Calculated properties

Task: estimate the r2SCAN result for La4Y8Ni8Cu4Si20SeS3 (Pmm2).
Answer: formation energy -0.99 eV per atom

Task: estimate the r2SCAN result for TaCrO₄ (#113).
Answer: largest atomic moment 2.42 μB, magnetisation 0.00 T and lead of parallel spins over the best other order -2 meV per magnetic atom

Task: estimate the derived from HSE06, and from the study of doping limits (r²SCAN+rVV10, against HSE06's band edges) result for W₅TaKS₁₂ (#6).
Answer: span between the two doping limits 0.39 eV

Task: estimate the r2SCAN result for orthorhombic Ta₂ZnO₆.
Answer: shear modulus 74 GPa and Young's modulus 193 GPa